Simulation summary

Calculations on a substitutional gadolinium impurity at the silicon site in zircon-type ZrSiO₄ with r2SCAN with HSE06 band edges (remark: the carriers may be the host's own; a charge may not be stable; the host's gap may be too narrow; the carriers probably lie mostly on the host's atoms; this method missed its lab check; 4f levels left out) yield a triple donor level (3+/2+) above Ev of 0.38 eV and a triple donor level (3+/2+) below Ec of 6.07 eV.
Calculations on interstitial H in 4H-SiC (P63mc) (net spin 0 μB at charge +1 and 1 μB at charge 0) with DD-r2SCAN (remark: one charge is never the lowest (negative U)) yield a donor level (+/0) above Ev of 2.45 eV and a donor ionization energy (+/0) of 1.05 eV.
With DD-RSH-CAM, we obtain for a substitutional yttrium impurity at the titanium site in cubic SrTiO₃ (Pm3̄m, No. 221) (remark: a lower state may be missing; the carriers may be the host's own; a charge may not be stable; this method missed its lab check) a donor level (+/0) above Ev of 0.34 eV and a donor ionization energy (+/0) of 3.93 eV.
Calculations on an interstitial nitrogen atom in monoclinic HfO₂ (P2₁/c, No. 14) (total spin moment of 1 μB in the +2 charge state and 0 μB in the +1 charge state) with HISS (remark: this method missed its lab check) yield a double donor level (2+/+) above Ev of 2.63 eV and a double donor level (2+/+) below Ec of 3.94 eV.